formula & case & functional & remark & result \\
\hline
tetragonal (P42/nmc) Hf0.5Zr0.5O2 with Dy on 18.8% of the cation sites and compensating vacancies on 4.69% of the O sites & stress-free, one quasi-random Hf13Zr13Dy6O61 cell & r²SCAN+rVV10 & the tetragonal cell is distorted, and is tetragonal only on average; nearer to cubic than to tetragonal & average Bader charge of Dy 2.22 e; average Bader charge of Hf 2.73 e; average Bader charge of Zr 2.69 e; average Bader charge of O -1.37 e \\
polar orthorhombic (Pca21) ZrO2 with Dy on 12.5% of the cation sites and compensating vacancies on 3.12% of the O sites & stress-free, one quasi-random Zr28Dy4O62 cell & r²SCAN+rVV10 & a more distorted form of the stress-free polar phase is lower & average Bader charge of Dy 2.21 e; average Bader charge of Zr 2.68 e; average Bader charge of O -1.35 e \\
polar orthorhombic (Pca21) HfO2 with Dy on 18.8% of the cation sites and compensating vacancies on 4.69% of the O sites & stress-free, one quasi-random Hf26Dy6O61 cell & r²SCAN+rVV10 & the polar phase is strongly distorted & average Bader charge of Dy 2.21 e; average Bader charge of Hf 2.72 e; average Bader charge of O -1.38 e \\
antipolar orthorhombic (Pbca) HfO$_2$ doped with 12.5 cat.% Dy, charge-compensated by oxygen vacancies on 3.12% of the O sites & stress-free, one quasi-random Hf28Dy4O62 cell & r²SCAN+rVV10 & - & average Bader charge of Dy 2.20 e; average Bader charge of Hf 2.72 e; average Bader charge of O -1.37 e \\